Simulation summary

With DFT (r2SCAN), we obtain for Ag₈AuIn₂ (C2/m) an abs. cross section per particle volume (small sphere in water, 400–700 nm) of 20 μm²/μm³ and an abs. cross section per particle volume (small sphere in water, 700–1350 nm) of 1.8 μm²/μm³. Calculations on CaIr₂In₉ (P6/mmm) with DFT (r2SCAN) yield an abs. cross section per particle volume (small sphere in water, 400–700 nm) of 11 μm²/μm³ and an abs. cross section per particle volume (small sphere in water, 700–1350 nm) of 2.8 μm²/μm³. With DFT (r2SCAN), we obtain for Ba₂Au₄ZnGe₃ (P-4m2) an abs. cross section per particle volume (small sphere in water, 400–700 nm) of 19 μm²/μm³ and an abs. cross section per particle volume (small sphere in water, 700–1350 nm) of 6.6 μm²/μm³. Calculations on La2MgSn2 (P4/mbm) with DFT (r2SCAN) yield an abs. cross section per particle volume (small sphere in water, 400–700 nm) of 13 μm²/μm³ and an abs. cross section per particle volume (small sphere in water, 700–1350 nm) of 4.1 μm²/μm³. Calculations on AgZn₆In (Pmm2) with DFT (r2SCAN) yield an abs. cross section per particle volume (small sphere in water, 400–700 nm) of 4.7 μm²/μm³ and an abs. cross section per particle volume (small sphere in water, 700–1350 nm) of 1.9 μm²/μm³. With DFT (r2SCAN), we obtain for Ca₂Au₃InGe₄ (P-4m2) an abs. cross section per particle volume (small sphere in water, 400–700 nm) of 14 μm²/μm³ and an abs. cross section per particle volume (small sphere in water, 700–1350 nm) of 6.8 μm²/μm³. Calculations on Ta2FeB2 (Immm) with DFT (r2SCAN) yield an abs. cross section per particle volume (small sphere in water, 400–700 nm) of 14 μm²/μm³ and an abs. cross section per particle volume (small sphere in water, 700–1350 nm) of 5.2 μm²/μm³. Calculations on BaMg₂Ge₂ (I4/mmm) with DFT (r2SCAN) yield an abs. cross section per particle volume (small sphere in water, 400–700 nm) of 12 μm²/μm³ and an abs. cross section per particle volume (small sphere in water, 700–1350 nm) of 2.9 μm²/μm³. With DFT (r2SCAN), we obtain for Sr₂MgAu₃In₄ (P-4m2) an abs. cross section per particle volume (small sphere in water, 400–700 nm) of 26 μm²/μm³ and an abs. cross section per particle volume (small sphere in water, 700–1350 nm) of 6.4 μm²/μm³. With DFT (r2SCAN), we obtain for SrPtAl2Ge (I4mm) an abs. cross section per particle volume (small sphere in water, 400–700 nm) of 12 μm²/μm³ and an abs. cross section per particle volume (small sphere in water, 700–1350 nm) of 7.1 μm²/μm³. With DFT (r2SCAN), we obtain for ScRhAl₂ (Cmcm) an abs. cross section per particle volume (small sphere in water, 400–700 nm) of 19 μm²/μm³ and an abs. cross section per particle volume (small sphere in water, 700–1350 nm) of 5.6 μm²/μm³. With DFT (r2SCAN), we obtain for Ti₄Sn₂N (Pbam) an abs. cross section per particle volume (small sphere in water, 400–700 nm) of 16 μm²/μm³ and an abs. cross section per particle volume (small sphere in water, 700–1350 nm) of 4.8 μm²/μm³.